DFT results

Formula	System	Method	Remark	Result
the reaction SiClF3* → SiF3* + Cl* on Si-terminated HfSi(210) (axes b < c < a)	-	rev-vdW-DF2	this method missed its lab check	activation barrier relative to the adsorbed reactant 0.17 eV; transition-state energy relative to the gas-phase reactant -0.28 eV
cyclo[CH(SiH2)CHCHCHCH]* ⟶ (Cp)* + SiH2* on Mo5Si3(110) with Si termination	-	r2SCAN+rVV10//rev-vdW-DF2	the same calculation in rev-vdW-DF2 missed its lab check	activation barrier relative to the adsorbed reactant 1.06 eV
reaction Si2Cl6* → 2 SiCl3* on Ni/Si-terminated NiSi(111) precovered with 1.9 dmap per nm²	1.54 nm² cell, dmap: 1-dimethylamino-2-propoxide	RPBE//rev-vdW-DF2	the layer has a lower arrangement that the search missed; only an estimate, as no saddle converged; the reactant is unbound in this method, so this means little	activation barrier relative to the adsorbed reactant 2.44 eV
Al(CH3CH(CH2)CH3)Cp* → Al(CH3CH(CH2)CH3)* + Cp* on Al/Ru-terminated RuAl(110) (* = adsorbed)	-	RPBE//rev-vdW-DF2	an adsorbate's ring lies on the surface, and has nearly left its metal	activation barrier relative to the adsorbed reactant 0.07 eV
reaction Al(C2H5)(acac)* → Al(acac)* + C2H5* on Al-terminated Ni2Al3(10-11)	acac: acetylacetonate	rev-vdW-DF2	this method missed its lab check; the saddle has no imaginary mode on a rigid slab	activation barrier relative to the adsorbed reactant 0.77 eV
reaction TiCpCl3* → Ti(cyclo[CCHCHCHCH])Cl3* + H* on Si-terminated C54-TiSi2(111) precovered with 3.3 (Cp) per nm²	surface cell area 1.82 nm²	RPBE//rev-vdW-DF2	a lower path may have been missed; the reactant is unbound in this method, so this means little	activation barrier relative to the adsorbed reactant 2.57 eV
reaction Ir(cod)(Cp)* → Ir(cod)* + (Cp)* on Ir(211) precovered with 7.7 O per nm²	1.82 nm² cell, cod: 1,5-cyclooctadiene	RPBE//rev-vdW-DF2	DFT didn't follow the whole path	activation barrier relative to the adsorbed reactant 1.14 eV
CH3Br* dissociation to CH3* and Br* on Mo/Si-terminated t-MoSi2(110)	-	RPBE//rev-vdW-DF2	-	activation barrier relative to the adsorbed reactant 0.95 eV; transition-state energy relative to the gas-phase reactant 0.75 eV
Ni–N bond scission of NiN* to Ni* + N* over the Al termination of NiAl(100)	-	optB88-vdW//rev-vdW-DF2	the same calculation in rev-vdW-DF2 missed its lab check	activation barrier relative to the adsorbed reactant 0.20 eV
the reaction HI* → H* + I* on Ru(0001) precovered with 3.1 Me-amd per nm²	1.59 nm² cell, Me-amd: N,N'-dimethylacetamidinate	optB88-vdW//rev-vdW-DF2	the same calculation in rev-vdW-DF2 missed its lab check on clean surfaces' barriers; the saddle is mainly another motion than the bond's breaking	activation barrier relative to the adsorbed reactant 0.43 eV; Ea,rev (from separately adsorbed products) 2.61 eV
CH3NCH2(ads) → CH3N(ads) + CH2(ads) on Al/Cu-terminated θ CuAl2(101)	-	optB88-vdW//rev-vdW-DF2	the same calculation in rev-vdW-DF2 missed its lab check	activation barrier relative to the adsorbed reactant 1.50 eV; transition-state energy relative to the gas-phase reactant -0.15 eV
the reaction CH2NH2* → CH2* + NH2* on Al-terminated D023-ZrAl3(110)	-	rev-vdW-DF2	this method missed its lab check	activation barrier relative to the adsorbed reactant 1.60 eV
scission of surface-bound Hf(HF)NF3 into surface-bound HfNF3 and HF on the Hf/N termination of HfN(100)	-	optB88-vdW//rev-vdW-DF2	the same calculation in rev-vdW-DF2 missed its lab check; freeing the products takes more than this barrier; a reactant or product has no intact minimum	activation barrier relative to the adsorbed reactant 0.45 eV
step Rh(acac)(CO)2* → Rh(CO)2* + acac* on an Rh(211) slab carrying 7.9 preadsorbed NH per nm²	1.78 nm² cell, acac: acetylacetonate	rev-vdW-DF2	this method missed its lab check on clean surfaces' barriers; DFT didn't follow the whole path	activation barrier relative to the adsorbed reactant 1.26 eV; transition-state energy relative to the gas-phase reactant -0.58 eV
reaction Mo(PhMe)2* → Mo(cyclo[C(CH2)CHCHCHCHCH])(PhMe)* + H* on Mo(110) precovered with 1.1 PhMe per nm²	surface cell area 1.75 nm²	r2SCAN+rVV10//rev-vdW-DF2	the same calculation in rev-vdW-DF2 missed its lab check on clean surfaces' barriers; the barrier may be far too high, as the path may not begin at the reactant's lowest pose	activation barrier relative to the adsorbed reactant 0.43 eV; TS energy shift, covered minus clean surface, gas-referenced 0.40 eV
Ti(CH3CH(CH3)O)4(a) → Ti(CH3CH(CH3)O)3(a) + CH3CH(CH3)O(a) on Ti5Si3(0001), Si/Ti-terminated	-	RPBE//rev-vdW-DF2	the program warned about an electronic state	activation barrier relative to the adsorbed reactant 0.66 eV; transition-state energy relative to the gas-phase reactant -0.29 eV